Simulation summary

| Crystal | Space group | Functional | Result |
|---|---|---|---|
| Nb4MnSi3 | I4/mcm, No. 140 | DFT-r2SCAN | Nb-4d N(EF) per eV per Nb atom 0.40; Mn-3d N(EF) per eV per Mn atom 0.48; Si-3p N(EF) per eV per Si atom 0.075 |
| HfRu4Al3 | Pmmm, No. 47 | DFT-r2SCAN | C11 344 GPa; C12 151 GPa; C13 145 GPa; C22 349 GPa; C23 145 GPa; C33 359 GPa |
| Ti5MoGa3 | P63/mcm, No. 193 | DFT-r2SCAN | resistivity–mean free path product along the worst axis 35.4 ×10⁻¹⁶ Ω m²; degree of spin polarization of the current 2 % |
| LiBaP | P63/mmc | r²SCAN+rVV10 | average atomic basin volume of lithium from Bader analysis 4.0 Å3; average atomic basin volume of barium from Bader analysis 28.8 Å3; average atomic basin volume of phosphorus from Bader analysis 43.3 Å3 |
| Sc3O3Se | R-3, No. 148 | r²SCAN shifted to the HSE06 gap | long-wavelength refractive index 2.92; electronic dielectric constant 8.53; n(589 nm) 1.88; double refraction at long wavelengths 0.084; birefringence at 589 nm 0.332; energy at which direct absorption first reaches 1 per micrometre 1.38 eV |
| Mg3Ni2Pd | P4/mmm | DFT-r2SCAN | magnetic polarization J 0.068 T; spin polarisation P(EF) 25 % |
| Y6Pd5Sn | Cmmm, No. 65 | DFT-r2SCAN | Sn 5p electron count per atom (filled states) 3.1; tin 5p band centre (filled states only, Fermi level at zero) -2.49 eV |
| Ca3MgPa2N6 | C2/m, No. 12 | DFT-r2SCAN | effective mass of electrons along the crystallographic c axis 0.52 mₑ; electron effective mass along b 0.83 mₑ; conduction-band effective mass along the bc-plane normal 4.9 mₑ |